DD-PBE0 on HSE06 geometries gives a Hg substitutional (Hg_C) in cubic diamond (carbon) (charge -1, spin 1/2, about C3v symmetry, nucleus: C with 4 C at 1.54 to 1.57 Å, 4.7 Å from the atom with the most spin, mean of 3 alike) an isotropic ¹³C hyperfine coupling a of 7.74 MHz, an axial ¹³C hyperfine coupling b (A∥ = a + 2b) of 0.63 MHz and a net spin on the atom (in its Voronoi cell) of 0.006 electrons.